DFT results

* hydrogen bromide phase III, at 1 GPa: r2SCAN+D3(BJ) lowest zone-center optical phonon frequency (negative if imaginary) 56.13 1/cm